Within rev-vdW-DF2, an ordered monolayer of the amine C6H7N (R-NH2 → RNH2*, R = phenyl) on unmodified tantalum (110) (5.21 molecules per nm², 2 per cell) (remark: this kind of calculation missed its lab check; such tilts were far too large; not every molecule is bonded to the surface) is found to have an avg. tail tilt vs. surface normal of 35 deg.
Within DFT-r2SCAN, O interstitial in amorphous In-Ga-Zn-O (In:Ga:Zn = 1:4:1) (at a site where it rests at charge 0 as a peroxide ion, with O bonded to Ga at 1.94 Å, In at 2.22 Å, and O bonded to Ga at 1.93 Å, Ga at 2.27 Å) (remark: a learned potential made the glass; not checked against measurements, and a related check on crystals missed; a single hole may be bound too weakly; one site in one model; a lower form of another sort isn't counted) is found to have an effective U parameter (correlation energy) of -0.39 eV.